Simulation summary

[DFT-HSE06] CdMgSTe in I-4m2, at 2 GPa: theoretical Eg = 0.0 eV
[M08-SO] Kr in No. 225, 4 GPa: theoretical Eg = 10.7 eV; vs experiment: Kr (solid) at ambient pressure: band gap = 11.6 eV (direct)